compound	symmetry	case	functional	remark	result
monoclinic HfO₂(1̄11) hydroxylated to 2.3 bridged and 2.3 terminal OH groups/nm²	-	F atom (bonded to Hf of the surface; accepting an H bond from O) of reacted SiMe3F (split into C3H9Si (on O) and F (on Hf)), coverage 0.76 per nm²	r²SCAN on r²SCAN+rVV10 geometries	other products may be lower	Bader charge on F in the ground state -0.75 e; Bader charge of F with the core hole (hole charge included) 0.00 e; number of electrons gained by the adsorbate on core-hole formation from Bader analysis, which overestimates the charge transfer 0.20
fluorinated wurtzite ZnO(101̄0) slab, 11.9 F per nm²	-	surface F atom (bonded to 3 Zn; 1.3 Å below the adsorbate-free surface's top heavy atom) beside reacted MoF6 (split into F5MoO (with O from the slab, on Zn) and F (on Zn)), coverage 0.75 per nm²	r²SCAN on r²SCAN+rVV10 geometries	the surface is metastable, as it has a lower form; other products may be lower	Bader charge on F in the ground state -0.76 e; Bader charge of F with the core hole (hole charge included) -0.04 e
cubic CaF₂ (calcium fluoride)	Fm3̄m	Na–La complex (Na_Ca–La_Ca), charge 0	r²SCAN	-	mean Bader charge on 2 F atoms at 1.4 Å from the defect centre -0.82 e; mean Bader charge on 3 F atoms at 3.0 Å from the defect centre -0.84 e; mean Bader charge on 5 F atoms at 3.1 Å from the defect centre -0.83 e; mean Bader charge on 2 F atoms at 4.1 Å from the defect centre -0.84 e; mean Bader charge on 2 F atoms at 4.2 Å from the defect centre -0.84 e
clean (101̄0)-oriented GaN surface	-	F atom (bonded to W; F-W 1.84 Å; one of 2 alike) of intact adsorbed WF6, coverage 1.01 per nm²	r²SCAN on r²SCAN+rVV10 geometries	partly dissociated, with a bond stretched by over 18%	Bader charge on F in the ground state -0.57 e; peak-to-peak variation of the initial-state fluorine 1s shift among like atoms 0.16 eV
AlN(0001) with 75% F coverage relative to the top-layer Al sites	-	surface F atom (bonded to Al, and to Ti of the adsorbate; 0.2 Å below the adsorbate-free surface's top heavy atom; one of 2 alike) beside intact adsorbed TiCl4, coverage 1.00 per nm²	r²SCAN on r²SCAN+rVV10 geometries	the slab has an unscreened polarization field; a bond of the surface opens	Bader charge on F in the ground state -0.82 e; Bader charge of F with the core hole (hole charge included) -0.05 e